transition-state theory on optB88-vdW//r2SCAN+rVV10 predicts that Hf(NO3)4 adsorbed on a full inhibitor layer of aniline (bound by aniline → C6H6N* + ½ H2; 5.4 per nm²), less one molecule per cell, on bare Cu(111) surface (1.48 nm² cell) (remark: not checked against measurements; with estimated vibrations) has a log10 of the rate constant of molecular desorption in s⁻¹ (350 °C) of 13.0.
transition-state theory on optB88-vdW//r2SCAN+rVV10 gives bis(acetylacetonato)dioxomolybdenum adsorbed on a full inhibitor layer of aniline (bound by aniline → C6H6N* + ½ H2; 4.5 per nm²) on pristine (100) surface of TiN (1.78 nm² cell) (remark: not checked against measurements; its electronic state is in doubt; with estimated vibrations) a log10 of the rate constant of molecular desorption in s⁻¹ (150 °C) of 9.6, a log10 of the rate constant of molecular desorption in s⁻¹ (250 °C) of 11.4 and a log10 of the rate constant of molecular desorption in s⁻¹ (350 °C) of 12.5.
transition-state theory on rev-vdW-DF2//r2SCAN+rVV10 predicts that tetrakis(dimethylamido)hafnium adsorbed on a full inhibitor layer of 1-hexyne (bound by BuCCH + OH* → C6H9* + H2O; 5.0 per nm²) on a-HfO2 slab with 6.7 surface OH per nm² (1.19 nm² cell) (remark: not checked against measurements; one patch of a glass that a learned potential made; with estimated vibrations) has a log10 of the rate constant of molecular desorption in s⁻¹ (150 °C) of 12.2.
transition-state theory on ωB97M-V//r2SCAN+rVV10 predicts that H2 adsorbed on amorphous SiO2 carrying chemisorbed O-Co(CO)2* (from CoCp(CO)2 + O-H*, CpH eliminated), 4.1 OH per nm² (1.45 nm² cell) (remark: not checked against measurements; one patch of a glass that a learned potential made; the precursor's own reaction is doubtful; the slab has a lower form) has a log10 of the rate constant of molecular desorption in s⁻¹ (150 °C) of 12.4, a log10 of the rate constant of molecular desorption in s⁻¹ (250 °C) of 12.3, a log10 of the rate constant of molecular desorption in s⁻¹ (350 °C) of 12.2 and a log10 of the rate constant of molecular desorption in s⁻¹ (450 °C) of 12.1.
transition-state theory on r2SCAN+rVV10 gives H2O adsorbed on a full inhibitor layer of (diethylamino)trimethylsilane (bound by SiMe3(NEt2) → SiC7H18N* + ½ H2; 2.0 per nm²) on bare W(110) (1.48 nm² cell) (remark: this method missed its lab check on layers' densities and losses) a log10 of the rate constant of molecular desorption in s⁻¹ (150 °C) of 12.9.